Crystal  Symmetry  Case  experiment  Theory  Remark  Result
BaCl2O8  Fddd  -  -  DD-RSH-CAM with spin-orbit coupling  -  calculated excess of the least direct gap over the band gap by DD-RSH-CAM 0.00 eV
KCu2NbSe4  Ama2  -  -  DD-RSH-CAM with spin-orbit coupling  -  calculated band gap 2.72 eV
Mn2CrSbO6  R3  temperature: 300  -  r2SCAN+U  -  share of the heat-carrying phonons' scattering that is by four-phonon collisions at 300 K by the Boltzmann equation in r2SCAN+U 7.7 %; free path beyond which half of the heat is carried at 300 K by the Boltzmann equation in r2SCAN+U 71.4 nm; rise in the lattice thermal conductivity in r2SCAN+U at 300 K with one isotope of each element 0.17 %
CuGaSr2 (0001) surface  R3m  -  -  r2SCAN+rVV10  -  surface energy 0.31 J/m²
Ti2GaC MAX phase  P63/mmc  -  -  r2SCAN  -  ratio of the second-greatest to the greatest of the three principal plasma energies 1; share of sunlight that a flat surface absorbs 48 %; transmittance of daylight through a film 200 nm thick 0.00 %; plasmonic quality −ε1/ε2 at 555 nm 0.00; reflectance at 555 nm 50 %; contrast of the reflectance between polarisations at 555 nm 7 points
BaLa3Se4  P63/mmc  -  -  r2SCAN+rVV10  -  formation energy -2.28 eV per atom
AlLa3O  Pm-3m  -  -  r2SCAN+rVV10  -  shear modulus 42 GPa; Young's modulus 106 GPa
GeO8P2Sr (2 0 1) surface  C2/m  -  -  r2SCAN  -  surface energy 0.83 J/m²
BaBi3K2O9  P-3m1  -  -  r2SCAN+rVV10  -  shear modulus 82 GPa; Young's modulus 202 GPa
rock-salt MgS  -  -  bulk modulus 78.9 GPa  r2SCAN+rVV10  -  bulk modulus 82 GPa
Sc6IrZnO  F-43m  -  -  Meep, on r2SCAN  -  wire-grid extinction ratio at 248 nm 26.9 dB; wire-grid transmittance at 248 nm 46 %
ScNb2O6  P21/c  -  -  r2SCAN+rVV10  the magnetic order is undecided  largest atomic moment 0.21 μB; magnetisation 0.10 T; size of the spin polarisation at Fermi level 65 %; lead of parallel spins over the best other order 2 meV per magnetic atom
L10 NiCu  P4/mmm  -  Cu0.5Ni0.5 (alloy, Fm-3m): Young's modulus 200 GPa (film, homogeneous annealed foil, (111) texture, in-plane, microtensile test)  r2SCAN  -  shear modulus 71 GPa; Young's modulus 189 GPa
Al2S4Sr  Cccm  -  -  r2SCAN  -  electronic permittivity by r2SCAN 4.21
Ag2Mo3O16Te3  C2  -  band gap 2.85 eV  HSE06  -  calculated band gap 3.30 eV
Ho3SnTe2  C2/m  -  -  r2SCAN  -  width of the clear window above the lowest plasmon 0.00 eV; width of the hyperbolic range of photon energy 0.00 eV; chroma C* 2; lightness L* 67; redness a* -1; yellowness b* 2